Calculated properties

Si in MFS-type silica with 3 Ge / PBE-D3 / CH3CN binding strength: 59.9 kJ mol⁻¹ / calculated density: 2.01 g/cm^3 / limiting pore diameter: 4.4 Å